First-principles data

When YPt2Ga2 in #139 (-3% equibiaxial strain in (110)) is calculated with RPBE, the near-Fermi-level density of states (DOS, window half-width ≈ 0.2 eV) is 0.480 states/eV per atom.
We ran GGA-PBE on Y2Se2Te in #119 and found that its me* is 0.25 m0.
We ran PET-MAD-S 1.6 (machine-learned potential) on CdZn2O3 in #44 and found that its average volume per atom is 13.1 A^3/atom.
We ran GLLB-SC on a two-dimensional (2D) nanosheet of SnSe (biaxially strained in plane by +1.5%) and found that its calculated bandgap is 1.67 eV.
When perovskite RbMnF3 in Pm-3m (+0.8% biaxial strain in the (001) plane) is calculated with GGA-PBE, the net magnetization is 0.00 μ_B/atom.
When CdZnW2O8 in #3 is calculated with GGA-PBEsol, the formation energy from the elements is -1.93 eV per atom.
We ran GGA-PBEsol on CdHgZn6S8 in P3m1 (+4.5% shear strain between [11-20] and [1-100]) and found that its average distance from each atom to its closest neighbor is 2.350 Å, its shortest Cd–X distance (X in the first shell) is 2.469 Å and its first-shell Cd bond distance (max.) is 2.493 Å.
We ran GGA-PBE on spinel CdCr2Se4 in Fd-3m and found that its directionally averaged hole effective mass (harmonic mean) is 3.667 m0, its shear modulus (VRH average) is 25.14 GPa, its Young's modulus E in the Hill approximation is 66.97 GPa, its C11 is 88.92 GPa, its C12 is 55.04 GPa and its C44 is 32.76 GPa.
We ran GW (G0W0@PBE) on SnSiO4 in Cmmm (-1.5% biaxial strain in the (001) plane) and found that its calculated bandgap is 4.49 eV.
When LuRu2Si2 in #139 (using the LaRu2Si2 cell parameters) is calculated with r²SCAN, the near-Fermi-level density of states (DOS, window half-width ≈ 0.2 eV) is 0.475 states/eV per atom.
When PtCu in Pm-3m (at 12 GPa) is calculated with r²SCAN, the calculated bandgap is 0.00 eV.
When Mg7ZnO8 in #65 (uniaxial strain ∥ [100]: -2.25%) is calculated with DFT-LDA, the lattice constant a is 5.765 Å, the lattice parameter b is 11.83 Å, the lattice parameter c is 4.196 Å, the D_calc is 4.219 g cm⁻³, the average distance from each atom to its closest neighbor is 2.060 Å and the shortest O–X distance (X in the first shell) is 2.052 Å.
We ran r²SCAN on Zn6GaAl3O12 in #8 (+1% equibiaxial strain in (001)) and found that its directionally averaged hole effective mass (harmonic mean) is 1.362 m0, its strain energy is 1.470 meV per atom and its mean in-plane stress σ∥ (positive = tensile) is 2.411 GPa.
We ran r2SCAN+rVV10 on Ge2InGaTe5 in #156 (remark: doubtful: it includes the strain energy of another functional's geometry) and found that its formation energy from the elements is -0.17 eV per atom.
When Cr6ReO12 in #148 is calculated with PBE+U, the average volume per atom is 10.6 A^3/atom.
We ran r²SCAN on HgZn4Se4Te in Imm2 (+2.4% biaxial strain in the (001) plane, other dimensions held) and found that its directionally averaged hole effective mass (harmonic mean) is 0.199 m0.